DFT results

According to r2SCAN, Fe₁₃Nb₈Si₃ (#164) has a net moment of 0.0 μB per atom.

According to RPBE, Pd₈GeTe(001) surface (#81) has an adsorption energy of H by RPBE of -0.34 eV.

According to HSE06, Ge₃Sb₄O₁₂ (#220) has a calculated least direct gap of 4.82 eV.

According to r2SCAN+U, CaNiFeO₉P₂ (#62) (remark: the magnetic order is undecided) has a net moment of 0.3 μB per atom.